Compound	Symmetry	System	Functional	Remark	Result
Si-N acid hydrolysis in SiH3-NHSiH3 (cluster model of H-rich nitride or polysilazane, etchant: H3O⁺, solvent: water)	-	3 extra explicit H2O, [etchant] = 1 M, associative pathway	ωB97M-V/SMD//B3LYP-D4	this method missed its lab check	complexation free energy at 25 °C (reactant complex minus separated reactants) 32.7 kJ mol⁻¹; G_rel of the intermediate (adduct, 25 °C, separated reactants as reference) 12.5 kJ mol⁻¹; free energy of the product complex with respect to the isolated reactants at 25 °C -24.2 kJ mol⁻¹
reaction cyclo[CCHCHCHCH]* → CHCHCHCCH* on Si-terminated MnP-type RhSi(011) (axes b < a < c)	-	-	optB88-vdW//rev-vdW-DF2	not checked against measurements	reaction energy for separately adsorbed reactants and products 0.65 eV
dissociation of gaseous Pt(CO)3(NH3) into Pt(CO)3 and NH3	-	-	PBE0-D3(BJ)//ωB97X-D3(BJ)	not checked against measurements	D_0 0.25 eV
reaction ScBr* → Sc* + Br* on Al/Sc-terminated Al3Sc(111) precovered with 12.1 N per nm²	-	surface cell area 1.16 nm²	rev-vdW-DF2	this method missed its lab check on clean surfaces' barriers; the surface itself rearranges; the layer rearranges into a higher form than its reference, and a lower one may exist; the layer rearranges into a lower form than its reference; an adsorbed state may be short-lived; the layer has a lower arrangement that the search missed; the barrier may be too high, as the path starts above the reactants' lowest state; the saddle has no imaginary mode on a rigid slab; may include a further rebuilding of the surface	E_a,rev (from separately adsorbed products) 0.64 eV
hydroxylated α-cristobalite SiO2(101) with 4.9 single silanols per nm²	-	reaction O-SiMe3* + SiCl4 → O-SiCl3* + SiMe3Cl (inhibitor's displacement; following O-H* + SiMe3(NMe2) → O-SiMe3* + HNMe2; the grafted Si is bonded to one O of the surface), 1.63 nm² surface cell	r2SCAN+rVV10	not checked against measurements	pre-reaction adsorption energy, negative when bound -0.46 eV; ΔE_rxn from the separated reactants to the separated products -0.18 eV; energy of reaction from isolated reactants to adsorbed products, before any product desorbs -0.63 eV; desorption energy of the gas-phase product 0.46 eV
CH3C(CH)CH2* + O* → CH3C(CH)CH* + OH* step on the (321) surface of Mo	-	-	RPBE//rev-vdW-DF2	-	ΔE‡ from the separately adsorbed reactants 1.31 eV
amorphous HfO2 (6.7 F nm⁻²)	-	ligand transfer F* + Zn(CH3)2 → CH3* + ZnF(CH3), which hands CH3 to a top Hf atom (originally bonded to 5 F and 1 O), 1.19 nm² surface cell	transition-state theory on r2SCAN+rVV10	this method missed its lab check on barriers; a higher saddle may lie on the way; a lower path may exist; one patch of a glass that a learned potential made; the barrier may be largely the molecule's release from another site; the products lie above the transition state; the surface is metastable, as it has a lower form	log10 of the rate per vacant site in s⁻¹ for barrier crossing from the gas phase, 1 Torr and 150 °C -1.8; log10 of the rate per vacant site in s⁻¹ for barrier crossing from the gas phase, 1 Torr and 250 °C -1.2; log10 of the rate per vacant site in s⁻¹ for barrier crossing from the gas phase, 1 Torr and 350 °C -0.7; log10 of the rate coefficient in s⁻¹ for crossing the activation barrier from the adsorbed state, 150 °C -1.4; log10 of the rate coefficient in s⁻¹ for crossing the activation barrier from the adsorbed state, 250 °C 1.4; log10 of the rate coefficient in s⁻¹ for crossing the activation barrier from the adsorbed state, 350 °C 3.3
alpha-SnO	P4/nmm	Ti in an interstitial position	HSE06 hybrid DFT	a lower state may be missing; a charge may not be stable; a further charge may be stable; this method missed its lab check	highest stable defect charge state 2 e
HfAl	Cmcm	Al vacancy	PBEsol + dilute-defect thermodynamics with r2SCAN vibrations	the same calculation in r2SCAN missed its lab check on diffusion in compounds	lg c_d at thermal equilibrium, 400 °C, stoichiometric material, c_d per lattice site -15.8; log₁₀ of the thermal-equilibrium defect concentration per lattice site at 400 °C for an 0.2 at.% Al excess -18.6; log₁₀ of the thermal-equilibrium defect concentration per lattice site at 400 °C for an 0.2 at.% Hf excess -13.0
WSi2	I4/mmm	antisite disorder, long-range order parameter 0.50, where 1 is ordered and 0 random	r2SCAN on PBEsol geometries	the lattice partly rebuilt itself on relaxing; a cell changed shape, which a film might not allow	approximate W share of the projected DOS at the Fermi level 79 %; approximate Si share of the projected DOS at the Fermi level 21 %
surface formed by adsorbing HCl on bare rutile TiO2(110) at an areal density of 7.8 nm⁻²	-	removal of one surface atom as TiCl4(g), 1.15 nm² surface cell	rev-vdW-DF2//r2SCAN+rVV10	not checked against measurements; a rebuilt layer, which a real surface needn't reach; an upper bound; sensitive to the slab's thickness	energy of removal at the most favourable site found, using surface ligands where any are needed 1.13 eV
LaPtGe	I41md	cell and coordinates from the r²SCAN meta-GGA	LAK + Boltzmann transport with a constant relaxation time	the same calculation in r2SCAN missed its lab check on Hall coefficients for a constant mean free path	low-field ordinary Hall constant at 295 K for a field applied along the a direction (positive if hole-like) 4.54 ×10⁻¹⁰ m³/C; 295 K low-field ordinary Hall coefficient (B along c, electrons negative, holes positive) -0.006 ×10⁻¹⁰ m³/C; ordinary R_H at 295 K (low-field limit, directional average, negative if electron-like) 3.02 ×10⁻¹⁰ m³/C
Cl in place of Ni at the Σ = 7 (321) symmetric tilt grain boundary (tilt axis [-111]) in CsCl-type NiAl	-	area per solute atom of 0.92 nm²	RPBE	not checked against measurements	Rice-Wang ΔW_sep per solute, most favorable free-surface site on either side of the fracture (< 0 embrittling) -3.89 eV
MoP	P-6m2	vacancy-assisted Ru migration, replacing molybdenum, with a molybdenum-site vacancy as its partner	PBEsol on r2SCAN geometries	not checked against measurements; a structure wasn't relaxed in its final electronic state	vacancy–solute binding energy, positive for attraction 0.19 eV
4H-SiC	-	Ca atom occupying a Si lattice site, lowest-energy configuration for each charge state	DD-r2SCAN	not checked against measurements	relaxation volume at charge -2, Fermi level at the top of the valence band 15.1 Å3; trace of the relaxation volume tensor for q = -2, E_F at the CBM 14.2 Å3; strain derivative of the defect formation energy, dE_f/dε, for biaxial tension in the (001) plane, q = -2, E_F at the VBM -394 meV/%; dE^f/dε under [100] uniaxial tension, charge state -2, E_F = E_V -157 meV/%
pre-reaction complex of the gas-phase protolysis WOCl4 + N2H4 → WO(NH2NH)Cl3 + HCl	-	spin multiplicity 1	ωB97X-D3(BJ)	-	entropy difference ΔS vs. free reactants (298 K, 1 bar) -154.3 J/(mol K); sum of Hirshfeld atomic charges Σq over the fragment from reactant 1 -0.18 e